DFT results

r²SCAN predicts that CaIr3Si2 [P6/mmm, hexagonal] (remark: metallic, and in good metals electrons carry most of the heat) has a B/G of 1.84, a compressional wave velocity of 5.47 km s⁻¹, a transverse acoustic velocity of 3.07 km s⁻¹, a mean sound speed of 3.42 km s⁻¹, a θ_D of 402 K and a lower limit of lattice thermal conductivity of 1.0 W m⁻¹ K⁻¹.